DFT results

Compound  Symmetry  System  Method  Result
beta-gallium sesquioxide  #12  Au substitutional on Ga, defect charge -1, S = 1/2, Ga position (6 × O, d_avg = 2.00 Å), ~C1 point symmetry  r²SCAN on HSE06 geometries  total spin-up minus spin-down population of the Au atoms 0.55 electrons; total spin-up minus spin-down population of the Ga atoms 0.01 electrons; total spin-up minus spin-down population of the O atoms 0.44 electrons
diamond cubic Si  Fd-3m  Au on Si's site next to In on Si's site, charge -1, spin 1/2, about Cs symmetry  HSE06  total spin-up minus spin-down population of the Au atoms 0.17 electrons; total spin-up minus spin-down population of the In atoms 0.01 electrons; total spin-up minus spin-down population of the Si atoms 0.82 electrons